{"formula": "Pt4Zn3Al", "sg": "I4/mmm", "xc": "r2SCAN meta-GGA", "theoretical density [g cm⁻³]": 14.69, "E_compound − E_competing phases [meV/atom]": 2, "cohesive energy per atom [eV per atom]": 4.60, "electronic density of states at the Fermi level N(E_F) [per eV per atom]": 0.19}
{"formula": "tungstic oxide", "sg": "R3c, no. 161", "xc": "r²SCAN+rVV10", "theoretical density [g cm⁻³]": 7.47, "E_compound − E_competing phases [meV/atom]": 11, "cohesive energy per atom [eV per atom]": 6.56, "expt.": "WO3 (P21/c): density = 7.16 g/cm³ (crystalline, approximate), cohesive energy = 2439.8 kJ/mol (atomisation enthalpy at 298 K)"}
{"formula": "Sc3Sn", "sg": "P63/mmc, no. 194", "xc": "r2SCAN meta-GGA", "theoretical density [g cm⁻³]": 4.62, "E_compound − E_competing phases [meV/atom]": -8, "cohesive energy per atom [eV per atom]": 4.35, "electronic density of states at the Fermi level N(E_F) [per eV per atom]": 0.49}
{"formula": "BiAl16Sb15O48", "sg": "R3, no. 146", "xc": "optB86b-vdW", "theoretical density [g cm⁻³]": 4.74, "E_compound − E_competing phases [meV/atom]": 16}
{"formula": "double perovskite lanthanum zinc titanate", "xc": "r2SCAN meta-GGA", "theoretical density [g cm⁻³]": 6.54, "E_compound − E_competing phases [meV/atom]": -2, "cohesive energy per atom [eV per atom]": 6.38}
{"formula": "Ag3AsSe4", "sg": "Pmn21", "xc": "r²SCAN+rVV10", "theoretical density [g cm⁻³]": 6.03, "E_compound − E_competing phases [meV/atom]": 39, "cohesive energy per atom [eV per atom]": 3.01}
{"formula": "AcTe2S", "sg": "Cmcm, no. 63", "xc": "r2SCAN meta-GGA", "theoretical density [g cm⁻³]": 6.84, "E_compound − E_competing phases [meV/atom]": -18, "cohesive energy per atom [eV per atom]": 4.26, "electronic density of states at the Fermi level N(E_F) [per eV per atom]": 0.16}
{"formula": "CaMgO2", "sg": "R-3m", "xc": "r²SCAN+rVV10", "theoretical density [g cm⁻³]": 3.51, "E_compound − E_competing phases [meV/atom]": 92, "cohesive energy per atom [eV per atom]": 5.49}